[r2SCAN with semicore states] amorphous oxide with a metal composition of In:Ga:Zn = 3:1:1, Zn atom (bonded to 3 O at 1.88 to 1.93 Å), defect-free quenched configuration #6 (remark: such values missed their lab check; a learned potential made the glass): ⁶⁷Zn quadrupole coupling constant (C_Q) = 53.3 MHz
[LAK on r2SCAN geometries] amorphous oxide with a metal composition of In:Ga:Zn = 1:1:4, Zn atom (bonded to 4 O; 3.89 Å from the defect) at an O vacancy with one H 2.9 Å away (charge -1; as H on metal; the missing O was bonded to 4 Zn; the metals nearest to the vacant site are Zn at 1.1 Å, Zn at 1.6 Å, Zn at 2.2 Å, Zn at 3.2 Å and Zn at 3.3 Å) (remark: such values missed their lab check; a learned potential made the glass; metals trap two of the electrons, and in HSE06 such forms are almost never as stable as charge +1; includes a lasting rearrangement of the glass): ⁶⁷Zn quadrupole coupling constant (C_Q) = 35.1 MHz
[LAK on r2SCAN geometries] amorphous Ga-Zn oxide (Ga:Zn = 1:1), Zn atom (bonded to 4 O; 2.87 Å from the defect) at an O vacancy holding two H (charge 0; as two H on metals; the missing O was bonded to 2 Ga and 1 Zn; nearest metals Ga at 1.8 Å, Ga at 1.9 Å, Zn at 2.4 Å, Zn at 2.6 Å and Ga at 3.4 Å) (remark: such values missed their lab check; a learned potential made the glass; includes a lasting rearrangement of the glass; the sign means little, as η is near 1): ⁶⁷Zn quadrupole coupling constant (C_Q) = 37.1 MHz
[HSE06 on r2SCAN geometries] amorphous InGaZnO4 of low density (5.53 g/cm³), Zn atom (bonded to 4 O; 3.45 Å from the defect) at an O vacancy holding one H (charge -1; as H on metal; the missing O was bonded to 3 In and 1 Zn; nearest metals Zn at 2.1 Å, In at 2.3 Å, In at 2.5 Å, In at 2.5 Å and In at 2.8 Å) (remark: such values missed their lab check; a learned potential made the glass; it may ionize in a larger cell; metals trap two of the electrons, and in HSE06 such forms are almost never as stable as charge +1): ⁶⁷Zn quadrupole coupling constant (C_Q) = 28.1 MHz
[LAK on r2SCAN geometries] amorphous In-Zn-O with In:Zn = 1:3, Zn atom (bonded to 4 O and 1 H; to 5 O without the defect; 1.80 Å from the defect) at an O vacancy holding one H (charge -1; as H on metal; the missing O was bonded to 1 In and 3 Zn; nearest metals Zn at 1.9 Å, Zn at 2.1 Å, Zn at 2.1 Å, In at 2.2 Å and Zn at 3.1 Å) (remark: such values missed their lab check; a learned potential made the glass; it may ionize in a larger cell; metals trap two of the electrons, and in HSE06 such forms are almost never as stable as charge +1): ⁶⁷Zn quadrupole coupling constant (C_Q) = -12.2 MHz
[r2SCAN with semicore states] amorphous In-Zn-O with In:Zn = 1:1, Zn atom (bonded to 4 O at 1.90 to 2.00 Å), defect-free quenched configuration #6 (remark: such values missed their lab check; a learned potential made the glass): ⁶⁷Zn quadrupole coupling constant (C_Q) = 17.7 MHz
[LAK on r2SCAN geometries] amorphous oxide with a metal composition of In:Ga:Zn = 2:1:3, Zn atom (bonded to 5 O; 3.64 Å from the defect) at interstitial H (charge +1; as a hydroxyl; nearest metals In at 2.5 Å, Zn at 2.6 Å, In at 2.6 Å, Zn at 2.7 Å and Zn at 2.8 Å) (remark: such values missed their lab check; a learned potential made the glass; the sign means little, as η is near 1): ⁶⁷Zn quadrupole coupling constant (C_Q) = 15.1 MHz
[LAK on r2SCAN geometries] amorphous oxide with a metal composition of In:Ga:Zn = 1:3:2, Zn atom (bonded to 4 O; to 5 O without the defect; 2.30 Å from the defect) at an O vacancy (charge +2; the missing O was bonded to 1 In, 1 Ga and 2 Zn; nearest metals Ga at 1.9 Å, Zn at 2.3 Å, Zn at 2.3 Å, In at 2.8 Å and Zn at 3.4 Å) (remark: such values missed their lab check; a learned potential made the glass; the sign means little, as η is near 1): ⁶⁷Zn quadrupole coupling constant (C_Q) = 26.3 MHz
[LAK on r2SCAN geometries] amorphous In-Zn oxide (In:Zn = 2:1), Zn atom (bonded to 4 O; 3.39 Å from the defect) at an O vacancy holding one H (charge -1; as H on metal; the missing O was bonded to 4 In; nearest metals In at 1.7 Å, In at 2.4 Å, In at 2.5 Å, In at 2.5 Å and Zn at 2.8 Å) (remark: such values missed their lab check; a learned potential made the glass; it may ionize in a larger cell; metals trap two of the electrons, and in HSE06 such forms are almost never as stable as charge +1; includes a lasting rearrangement of the glass; the sign means little, as η is near 1): ⁶⁷Zn quadrupole coupling constant (C_Q) = 10.5 MHz
[HSE06 on r2SCAN geometries] amorphous In-Zn oxide (In:Zn = 5:1), Zn atom (bonded to 4 O; 3.56 Å from the defect) at interstitial H (charge -1; as H on metal; nearest metals In at 1.9 Å, In at 1.9 Å, In at 2.3 Å, In at 3.0 Å and Zn at 3.6 Å) (remark: such values missed their lab check; a learned potential made the glass; usually not the lowest form at this charge): ⁶⁷Zn quadrupole coupling constant (C_Q) = 24.4 MHz
[LAK on r2SCAN geometries] amorphous Ga-Zn-O with Ga:Zn = 1:5, Zn atom (bonded to 4 O; 3.84 Å from the defect) at interstitial H (charge -1; as a hydroxyl; nearest metals Zn at 2.5 Å, Zn at 2.5 Å, Zn at 2.6 Å, Zn at 2.6 Å and Zn at 2.9 Å) (remark: such values missed their lab check; a learned potential made the glass; it may ionize in a larger cell; metals trap two of the electrons, and in HSE06 such forms are almost never as stable as charge +1; includes a lasting rearrangement of the glass; the sign means little, as η is near 1): ⁶⁷Zn quadrupole coupling constant (C_Q) = -16.8 MHz
[LAK on r2SCAN geometries] amorphous oxide with a metal composition of In:Ga:Zn = 1:3:6, Zn atom (bonded to 4 O; 2.86 Å from the defect) at an O vacancy (charge 0; the missing O was bonded to 1 Ga and 2 Zn; nearest metals Zn at 1.3 Å, Ga at 1.6 Å, Ga at 2.8 Å, Zn at 2.9 Å and Zn at 3.4 Å) (remark: such values missed their lab check; a learned potential made the glass): ⁶⁷Zn quadrupole coupling constant (C_Q) = -20.6 MHz
[r²SCAN] amorphous In-Zn oxide (In:Zn = 1:2), Zn atom (bonded to 4 O; 3.11 Å from the defect) at interstitial H (charge -1; as H on metal; nearest metals In at 1.9 Å, In at 2.0 Å, Zn at 2.8 Å, In at 2.9 Å and Zn at 3.1 Å) (remark: such values missed their lab check; a learned potential made the glass; usually not the lowest form at this charge): ⁶⁷Zn quadrupole coupling constant (C_Q) = 20.5 MHz, asymmetry parameter of the nuclear quadrupole interaction = 0.83
[HSE06 on r2SCAN geometries] amorphous In-Ga-Zn oxide (In:Ga:Zn = 1:2:1), Zn atom (bonded to 4 O; 3.80 Å from the defect) at an O vacancy holding one H (charge -1; as H on metal; the missing O was bonded to 1 In, 1 Ga and 1 Zn; nearest metals Ga at 1.6 Å, Zn at 1.7 Å, In at 2.5 Å, Zn at 3.2 Å and Ga at 3.2 Å) (remark: such values missed their lab check; a learned potential made the glass; metals trap two of the electrons, and in HSE06 such forms are almost never as stable as charge +1; the sign means little, as η is near 1): ⁶⁷Zn quadrupole coupling constant (C_Q) = 31.3 MHz
[r²SCAN] amorphous Ga-Zn-O with Ga:Zn = 1:2, Zn atom (with a share of the trapped electrons; neighbours O at 1.94, 2.00 and 2.21 Å; nearest metal Zn at 2.48 Å; 2.31 Å from the defect) at interstitial H (charge -1; as a hydroxyl; nearest metals Zn at 2.3 Å, Zn at 2.4 Å, Zn at 2.6 Å, Zn at 2.7 Å and Ga at 3.0 Å) (remark: such values missed their lab check; a learned potential made the glass; metals trap two of the electrons, and in HSE06 such forms are almost never as stable as charge +1; includes a lasting rearrangement of the glass): ⁶⁷Zn quadrupole coupling constant (C_Q) = 23.6 MHz, asymmetry parameter of the nuclear quadrupole interaction = 0.51
[LAK on r2SCAN geometries] amorphous oxide with a metal composition of In:Ga:Zn = 3:2:1, Zn atom (bonded to 5 O; 3.95 Å from the defect) at an O vacancy with one H 6.8 Å away (charge +1; as H on metal; the missing O was bonded to 2 In, 1 Ga and 1 Zn; the metals nearest to the vacant site are Zn at 1.9 Å, In at 1.9 Å, Ga at 2.3 Å, In at 2.5 Å and In at 3.4 Å) (remark: such values missed their lab check; a learned potential made the glass; includes a lasting rearrangement of the glass): ⁶⁷Zn quadrupole coupling constant (C_Q) = -25.0 MHz